- aqueous conversion of [MoO2(C4H4O6)(OH)(H2O)]⁻ (distorted octahedral, singlet, ligand bound by 1 alcohol O and 1 carboxyl O, protonated at alcohol O and carboxyl O) to [MoO2(C4H4O6)(OH)]⁻ (square pyramidal, singlet, ligand bound by 1 alcohol O and 1 carboxyl O, protonated at alcohol O and carboxyl O), balanced by liquid water; ligand, in any protonation state: L-tartrate: LC-ωPBE-D3(BJ)/SMD//B3LYP-D4 with no outer waters (remark: not checked against measurements) standard Gibbs energy change (ΔG°, 25 °C) -12.2 kJ mol⁻¹
- aqueous conversion of [Cu(C3H4N2)(H2O)4]²⁺ (square pyramidal, doublet, ligand bound by 1 ring N, protonated at ring N) to [Cu(C3H4N2)(H2O)5]²⁺ (octahedral, doublet, ligand bound by 1 ring N, protonated at ring N), balanced by liquid water; ligand, in any protonation state: imidazole: LC-ωPBE-D3(BJ)/SMD//B3LYP-D4 with no outer waters (remark: not checked against measurements) standard Gibbs energy change (ΔG°, 25 °C) 5.8 kJ mol⁻¹
- aqueous conversion of [In(C3H5NO2S)(H2O)4]⁺ (octahedral, singlet, ligand bound by 1 amine N and 1 thiol S) to [In(C3H5NO2S)(H2O)3]⁺ (octahedral, singlet, ligand bound by 1 amine N, 1 carboxyl O and 1 thiol S), balanced by liquid water; ligand, in any protonation state: L-cysteinate: ωB97M-V/SMD//B3LYP-D4 with 12 explicit outer waters and a learned potential's vibrations (remark: not checked against measurements; unsure by about 10 kJ/mol) standard Gibbs energy change (ΔG°, 25 °C) 20.0 kJ mol⁻¹
- aqueous conversion of [Ru(C6H5O7)(OH)(H2O)2]⁻ (octahedral, doublet, ligand bound by 1 alcohol O and 2 carboxyl O, protonated at carboxyl O) to [Ru(C6H5O7)(OH)(H2O)2]⁻ (octahedral, doublet, ligand bound by 1 alcohol OH and 2 carboxyl O, protonated at coordinated alcohol O), ligand, in any protonation state: citrate: LC-ωPBE-D3(BJ)/SMD//B3LYP-D4 with no outer waters (remark: not checked against measurements) standard Gibbs energy change (ΔG°, 25 °C) 10.9 kJ mol⁻¹
- the aqueous conversion of [WO2(C4H4O6)(OH)]⁻ (distorted octahedral, singlet, ligand bound by 1 alcohol O and 2 carboxyl O, protonated at alcohol O and carboxyl O) to [WO(C4H3O6)(OH)2]⁻ (octahedral, singlet, ligand bound by 2 alcohol O and 1 carboxyl O, protonated at carboxyl O), balanced by liquid water; ligand, in any protonation state: L-tartrate: ωB97M-V/SMD//B3LYP-D4 with no outer waters (remark: not checked against measurements) standard Gibbs energy change (ΔG°, 25 °C) 3.4 kJ mol⁻¹
- the aqueous conversion of [NbF4(OH)(H2O)] (distorted octahedral, singlet) to [NbF4(OH)(H2O)2] (pentagonal bipyramidal, singlet), balanced by liquid water: r2SCAN-D4/SMD//B3LYP-D4 with no outer waters (remark: not checked against measurements) standard Gibbs energy change (ΔG°, 25 °C) 17.6 kJ mol⁻¹
- aqueous conversion of [GeF2(OH)2(H2O)2] (octahedral, singlet) to [GeF2(OH)2] (tetrahedral, singlet), stoichiometry completed with H₂O(l): ωB97M-V/SMD//B3LYP-D4 with no outer waters (remark: not checked against measurements) standard Gibbs energy change (ΔG°, 25 °C) -13.9 kJ mol⁻¹
- aqueous conversion of [Co(C5H8NO2)(H2O)4]⁺ (octahedral, quartet, ligand bound by 1 amine N and 1 carboxyl O) to [Co(C5H8NO2)(H2O)3]⁺ (trigonal bipyramidal, quartet, ligand bound by 1 amine N and 1 carboxyl O), balanced by liquid water; ligand, in any protonation state: L-prolinate: PBE0-D3(BJ)/SMD//B3LYP-D4 with no outer waters (remark: not checked against measurements) standard Gibbs energy change (ΔG°, 25 °C) 12.6 kJ mol⁻¹
- aqueous conversion of [Bi(NH3)(OH)(H2O)5]²⁺ (distorted pentagonal bipyramidal, singlet) to [Bi(NH3)(OH)(H2O)3]²⁺ (square pyramidal, singlet), stoichiometry completed with H₂O(l): r2SCAN-D4/SMD//B3LYP-D4 with no outer waters (remark: not checked against measurements) standard Gibbs energy change (ΔG°, 25 °C) -6.1 kJ mol⁻¹
- aqueous conversion of [Ni(C2HO4)(H2O)5]⁺ (octahedral, triplet, ligand bound by 1 carboxyl O, protonated at carboxyl O) to [Ni(C2HO4)(H2O)4]⁺ (octahedral, triplet, ligand bound by 2 carboxyl O, protonated at carboxyl O), balanced by liquid water; ligand, in any protonation state: oxalate: ωB97M-V/SMD//B3LYP-D4 with 12 explicit outer waters and a learned potential's vibrations (remark: not checked against measurements; unsure by about 10 kJ/mol) standard Gibbs energy change (ΔG°, 25 °C) 13.0 kJ mol⁻¹
- aqueous conversion of [Ni(C6H4O2)(OH)(H2O)3]⁻ (octahedral, triplet, ligand bound by 2 phenolic O) to [Ni(C6H4O2)(OH)(H2O)2]⁻ (square pyramidal, triplet, ligand bound by 2 phenolic O), balanced by liquid water; ligand, in any protonation state: catecholate: ωB97M-V/SMD//B3LYP-D4 with no outer waters (remark: not checked against measurements) standard Gibbs energy change (ΔG°, 25 °C) 3.2 kJ mol⁻¹
- aqueous conversion of [Cu(C3H2O4)(OH)]²⁻ (T-shaped, singlet, ligand bound by 2 carboxyl O) to [Cu(C3H2O4)(OH)]²⁻ (linear, singlet, ligand bound by 1 carboxyl O), ligand, in any protonation state: malonate: ωB97M-V/SMD//B3LYP-D4 with no outer waters (remark: not checked against measurements) standard Gibbs energy change (ΔG°, 25 °C) -10.1 kJ mol⁻¹
- aqueous conversion of [Cd(NO3)(OH)(H2O)4] (distorted octahedral, singlet, ligand bound by 1 O) to [Cd(NO3)(OH)(H2O)2] (trigonal bipyramidal, singlet, ligand bound by 2 O), balanced by liquid water; ligand, in any protonation state: nitrate: ωB97M-V/SMD//B3LYP-D4 with no outer waters (remark: not checked against measurements) standard Gibbs energy change (ΔG°, 25 °C) -13.4 kJ mol⁻¹
- aqueous conversion of [Ga(NO2)(H2O)5]²⁺ (octahedral, singlet, ligand bound by 1 O) to [Ga(NO2)(H2O)5]²⁺ (octahedral, singlet, ligand bound by 1 N), ligand, in any protonation state: nitrite: r2SCAN-D4/SMD//B3LYP-D4 with no outer waters (remark: not checked against measurements) standard Gibbs energy change (ΔG°, 25 °C) 11.7 kJ mol⁻¹
- aqueous conversion of [In(NH2OH)(OH)(H2O)4]²⁺ (octahedral, singlet, ligand bound by 1 O on N, protonated at amine N) to [In(NH2OH)(OH)(H2O)4]²⁺ (octahedral, singlet, ligand bound by 1 amine N, protonated at O on N), ligand, in any protonation state: hydroxylamine: PBE0-D3(BJ)/SMD//B3LYP-D4 with no outer waters (remark: not checked against measurements) standard Gibbs energy change (ΔG°, 25 °C) 10.2 kJ mol⁻¹
- aqueous conversion of [As(C4H3O6)(OH)3]⁻ (octahedral, singlet, ligand bound by 2 alcohol O and 1 carboxyl O, protonated at carboxyl O) to [As(C4H4O6)(OH)4]⁻ (octahedral, singlet, ligand bound by 2 alcohol O, protonated at carboxyl O ×2), balanced by liquid water; ligand, in any protonation state: L-tartrate: ωB97M-V/SMD//B3LYP-D4 with no outer waters (remark: not checked against measurements) standard Gibbs energy change (ΔG°, 25 °C) 17.1 kJ mol⁻¹